At the DFT (PBEsol) level, a (10-10)-oriented rhombohedral SnIn5 surface (R32, No. 155) (9.9-Å-thick slab) shows a mean nearest-neighbour distance of 3.125 Å, a slab thickness d between the centres of the outermost atoms of 7.957 Å and a minimum interatomic distance of 3.004 Å.